compound, space group, system, theory, remark, result
Ge2ICl3, C2/m, -, r2SCAN+rVV10, -, calculated smallest direct gap including spin–orbit coupling (SOC) 2.50 eV
ZrNbGe2Sb2, P4mm, 121Sb Mössbauer spectrum, DFT-r2SCAN, -, average isomer shift relative to InSb 0.53 mm/s
Bi2La6PTe3, C2/m, -, r2SCAN+rVV10, -, number of electrons in occupied 5d states per La atom 2.1; number of electrons in occupied 4f states per La atom 0.2; occupied La 4f band centre relative to E_F -2.05 eV; number of electrons in occupied 6s states per Bi atom 1.5; occupied Bi 6s band centre relative to E_F -10.80 eV; number of electrons in occupied 6p states per Bi atom 3.6
Gd6Zn23, Fm-3m, -, DFT-r2SCAN, -, number of electrons in occupied 5d states per Gd atom 2.9; occupied Gd 5d band centre relative to E_F -1.98 eV; number of electrons in occupied 4f states per Gd atom 7.0; occupied Gd 4f band centre relative to E_F -5.39 eV; number of electrons in occupied 3d states per Zn atom 10; occupied Zn 3d band centre relative to E_F -7.60 eV
Ga4Ni3Y, P4/mmm, -, DFT-r2SCAN, -, hyperbolic bandwidth 0.00 eV; mean imaginary part of the interband dielectric function from 800 to 2500 nm 36
Ba2Cu2CoAmO7, Pmmm, -, r2SCAN+U, "One compound that might be among its lowest competing phases, Cu5Co19O32 (structure by analogy, space group R3m, with 56 atoms in its primitive cell), went uncalculated, so the energy above the hull may be too low", energy above the convex hull 47 meV/atom
Ga5Ag7La, Imm2, -, DFT-r2SCAN, -, CIELAB lightness L* 87; CIELAB a* 1; CIELAB b* 3; C*_ab 4
HgHfCl6, R-3, -, r2SCAN+rVV10 shifted to the HSE06 gap, -, n_∞ 2.04; electronic part of the relative permittivity (ε_el) 4.17; n at 589 nm 2.12; optical birefringence (λ → ∞) 0.015; double refraction for 589 nm light 0.024; V_d 18
C13H14N2O2, P-1, -, r2SCAN+SOC, -, valence-band spin-splitting energy 0.00 meV; α (VB spin splitting) 0.00 eV Å; spin splitting of the conduction band 0.00 meV; spin-splitting coefficient α_CB 0.00 eV Å
La8Zn2In, C2/m, -, DFT-r2SCAN, -, magnitude of e²qQ/h at the In site 113 MHz; highest pure quadrupole resonance frequency of indium 18.8 MHz
MoV14Ti, Cmmm, -, DFT-r2SCAN, -, smallest vanadium–vanadium separation d_min 2.56 angstrom; closest Ti–V contact distance 2.62 angstrom; closest V–Mo contact distance 2.62 angstrom
orthorhombic Cu2GeSe3, Imm2, -, DFT-r2SCAN, -, "plasma energy ħω_p 1.20 eV; root-mean-square Fermi velocity 3.17 ×10⁵ m/s; product of electrical resistivity ρ and carrier mean free path λ 118 ×10⁻¹⁶ Ω m²; ħω_p,min 0.83 eV; maximum Drude plasma frequency 1.65 eV; electrical resistivity times electron mean free path (ρ·λ) for transport along the best axis 65.7 ×10⁻¹⁶ Ω m²"
CuCo3La2As4, P-4m2, -, DFT-r2SCAN, -, occupied Cu 3d band centre relative to E_F -3.45 eV; number of electrons in occupied 4s states per As atom 1.5; occupied As 4s band centre relative to E_F -11.65 eV; number of electrons in occupied 4p states per As atom 3.7; occupied As 4p band centre relative to E_F -3.98 eV
chromium dioxide (CrO2), Pnma, -, DFT-HSE06, -, calculated bandgap energy 0.8 eV
Cu2PrSi2, I4/mmm, -, DFT-r2SCAN, "metallic, and in good metals electrons carry most of the heat", ratio of bulk modulus to shear modulus 1.49; v_l 5.86 km/s; transverse speed of sound 3.49 km/s; mean sound speed 3.86 km/s; θ_D 451 K; minimum lattice contribution to the thermal conductivity 1.1 W/mK
C12H8Br2CuN4Se2, P-1, -, r2SCAN+rVV10, -, V_zz at the Cu nucleus -6.41 ×10²¹ V/m²; EFG asymmetry parameter η at the Cu site 0.15; magnitude of e²qQ/h at the Cu site 34.1 MHz; highest pure quadrupole resonance frequency of copper 17.1 MHz
V2ZnMgO6, Cm, -, r2SCAN+U shifted to the HSE06 gap, -, threshold energy for direct absorption of 1 per micrometer 3.33 eV; calculated E_onset − E_g 0.16 eV; threshold energy for direct absorption of 10 per micrometer 4.05 eV; coefficient of direct absorption for 589 nm light 0.00 per μm; maximum theoretical PV efficiency for a 0.5-micrometer-thick absorber (direct absorption only) 1.8 %
PdCoNa2O4, P2/m, -, r2SCAN+U, -, formation energy from the elements -1.3 eV per atom
Fe11InO16, Cmcm, -, r2SCAN+U, -, V_zz at the In nucleus 3.37 ×10²¹ V/m²; EFG asymmetry parameter η at the In site 0.24; magnitude of e²qQ/h at the In site 63.0 MHz; highest pure quadrupole resonance frequency of indium 10.4 MHz
CuSrKBr4, P2_1/m, -, r2SCAN+rVV10, -, ΔE(VB1–VB2) 0.01 eV
SrPd2InSn, P21/m, -, DFT-r2SCAN, -, "abs. cross section per particle volume (small sphere in water, 400–700 nm) 36 μm²/μm³; abs. cross section per particle volume (small sphere in water, 700–1350 nm) 4.5 μm²/μm³"
SnRu3Ti2, P4/mmm, -, DFT-r2SCAN, "metallic, and in good metals electrons carry most of the heat", ratio of bulk modulus to shear modulus 1.97; v_l 6.27 km/s; transverse speed of sound 3.45 km/s; mean sound speed 3.84 km/s; θ_D 463 K; minimum lattice contribution to the thermal conductivity 1.2 W/mK
PtFe2Sc6, Immm, -, DFT-r2SCAN, -, volume 20 Å3/atom
Ir6MnV, P-6m2, -, DFT-r2SCAN, -, calculated bandgap energy 0.0 eV